First-principles data

r²SCAN+rVV10 run on polar Pca2₁ phase of Hf0.25Zr0.75O2 with 6.25 cat.% Sr and compensating vacancies on 3.12% of O sites, stress-free, Zr23Hf7Sr2O62 SQS supercell, one configuration finished: mean net Bader charge of Sr = 1.60 e, mean net Bader charge of Zr = 2.68 e, mean net Bader charge of Hf = 2.72 e, mean net Bader charge of O = -1.35 e